DFT results

r2SCAN meta-GGA run on low-density amorphous InGaZnO₄ (4.75 g/cm³), O atom (bonded to 2 Ga and 1 Zn; 2.90 Å from the defect) at an O vacancy (charge 0; the missing O was bonded to 1 In, 2 Ga and 1 Zn; nearest metals Ga at 1.6 Å, In at 2.1 Å, Ga at 2.2 Å, Zn at 2.5 Å and Ga at 2.9 Å) (remark: not checked against measurements; a learned potential made the glass; with the core hole its sign may differ) finished: O 1s XPS binding energy shift (initial-state approximation) referenced to the mean of all O sites in the defect-free film = -0.32 eV, ΔEB(O 1s, initial state) with respect to the same site in the defect-free cell = 0.00 eV